r²SCAN run on hafnium orthosilicate (HfSiO₄) (I4₁/amd, No. 141), boron–vacancy complex (B_Si–V_O), charge 0, Cs symmetry, atom: the defect's B, with 3 O as neighbours finished: Einstein wavenumber ν̃_E in the stiffest direction with the remaining atoms held fixed = 1078 cm⁻¹, single-atom vibrational frequency along the axis of intermediate stiffness with all other atoms frozen = 958 cm⁻¹, Einstein wavenumber along the softest principal axis (all other atoms fixed) = 582 cm⁻¹
r²SCAN run on hexagonal gallium(III) nitride, boron–oxygen complex (B_Ga–O_N), charge +1, Cs symmetry, atom: the defect's O, with 3 Ga as neighbours finished: Einstein wavenumber ν̃_E in the stiffest direction with the remaining atoms held fixed = 546 cm⁻¹, single-atom vibrational frequency along the axis of intermediate stiffness with all other atoms frozen = 535 cm⁻¹, Einstein wavenumber along the softest principal axis (all other atoms fixed) = 321 cm⁻¹
r²SCAN run on zinc-blende aluminum arsenide, vacancy–hydrogen complex (V_As–Hᵢ), charge 0, C2v symmetry, atom: the defect's H, with 2 Al as neighbours (remark: the cell may be too small; may depend on the cell's size and k-points) finished: Einstein wavenumber ν̃_E in the stiffest direction with the remaining atoms held fixed = 1092 cm⁻¹, single-atom vibrational frequency along the axis of intermediate stiffness with all other atoms frozen = 703 cm⁻¹, Einstein wavenumber along the softest principal axis (all other atoms fixed) = 676 cm⁻¹
r²SCAN run on 4H-silicon carbide, chlorine–titanium complex (Cl_C–Ti_Si), 4H polytype, charge -1, Cs symmetry, atom: the defect's Cl, with 3 Si and 1 Ti as neighbours (remark: the ground state's spin is unsure) finished: Einstein wavenumber ν̃_E in the stiffest direction with the remaining atoms held fixed = 295 cm⁻¹, single-atom vibrational frequency along the axis of intermediate stiffness with all other atoms frozen = 284 cm⁻¹, Einstein wavenumber along the softest principal axis (all other atoms fixed) = 251 cm⁻¹
r²SCAN run on α-quartz germania (P3₁21, No. 152), hydrogen–hydrogen complex (Hᵢ–Hᵢ), charge 0, C2 symmetry, atom: one of the defect's two H, with 1 H as neighbours finished: Einstein wavenumber ν̃_E in the stiffest direction with the remaining atoms held fixed = 3168 cm⁻¹, single-atom vibrational frequency along the axis of intermediate stiffness with all other atoms frozen = 706 cm⁻¹, Einstein wavenumber along the softest principal axis (all other atoms fixed) = 476 cm⁻¹
RPBE at r2SCAN's lattice run on Si2N2O (Cmc21), Al on Si's site next to a vacancy of N, charge 0, C1 symmetry, atom: the defect's Al, with 1 O and 2 N as neighbours finished: Einstein wavenumber ν̃_E in the stiffest direction with the remaining atoms held fixed = 619 cm⁻¹
r²SCAN run on wurtzite zinc(II) oxide (P6₃mc, No. 186), aluminum–vacancy complex (Al_Zn–V_Zn), charge -1, C1 symmetry, atom: the defect's Al, with 4 O as neighbours (remark: the defect has a further local mode, which wasn't calculated) finished: Einstein wavenumber ν̃_E in the stiffest direction with the remaining atoms held fixed = 561 cm⁻¹, single-atom vibrational frequency along the axis of intermediate stiffness with all other atoms frozen = 490 cm⁻¹, Einstein wavenumber along the softest principal axis (all other atoms fixed) = 475 cm⁻¹
r²SCAN run on 2H-molybdenum disulphide (P6₃/mmc, No. 194), substitutional oxygen on the sulfur site (O_S), 2H polytype, at the measured lattice, charge 0, C3v symmetry, atom: the defect's O, with 3 Mo as neighbours finished: Einstein wavenumber ν̃_E in the stiffest direction with the remaining atoms held fixed = 523 cm⁻¹, single-atom vibrational frequency along the axis of intermediate stiffness with all other atoms frozen = 466 cm⁻¹, Einstein wavenumber along the softest principal axis (all other atoms fixed) = 464 cm⁻¹